DFT results

tetragonal Cu1 Mn2 O4 (I41/amd) by hybrid DFT (HSE06) → theoretical smallest direct band-gap energy E_g,dir 1.23 eV
hexagonal Cd1 F1 K1 Se1 (P63mc) by r2SCAN+rVV10 shifted to the HSE06 gap → long-wavelength refractive index 1.99, high-frequency dielectric constant 3.96, index of refraction at 589 nm 2.12, long-wavelength birefringence 0.298, birefringence at a wavelength of 589 nm 0.423, direct optical absorption onset E_onset at 1 μm⁻¹ 2.58 eV
tetragonal Ag2 Sr1 Zn2 (P4/nmm) by DFT (r2SCAN) → strontium electric field gradient (V_zz) 0.62 ×10²¹ V/m², (V_xx − V_yy)/V_zz at the Sr site 0.00, Sr quadrupolar coupling constant C_Q (absolute value) 4.56 MHz, highest zero-field quadrupole resonance frequency of the Sr nuclei 0.760 MHz
orthorhombic Pd4 Zn4 Zr3 (Immm) by DFT (r2SCAN) → average QTAIM charge of Zr 1.39 e, average QTAIM charge of Pd -1.01 e, average QTAIM charge of Zn -0.04 e
triclinic C8H7N5O2 (P-1) by r2SCAN+rVV10 → n(C 2p) per atom summed over filled states 2.8, centroid of the occupied C 2p PDOS (E_VBM = 0) -4.48 eV, n(H 1s) per atom summed over filled states 0.7, centroid of the occupied H 1s PDOS (E_VBM = 0) -5.20 eV, n(O 2p) per atom summed over filled states 4.4, centroid of the occupied O 2p PDOS (E_VBM = 0) -3.14 eV
RbV3F9 (P6/mmm) by r2SCAN+U → μ_V 1.79 μ_B
hexagonal Ga3 Tb1 (P63/mmc) by DFT (r2SCAN) → Tb 5d partial density of states at the Fermi level per eV per Tb atom 0.37, Ga 4s partial density of states at the Fermi level per eV per Ga atom 0.030, Ga 4p partial density of states at the Fermi level per eV per Ga atom 0.17
cubic Cl6 Cu1 K2 Yb1 (Fm-3m) by r2SCAN+rVV10 → 450 nm reflectance 8 %, 550 nm reflectance 8 %, 633 nm reflectance 7 %, 650 nm reflectance 7 %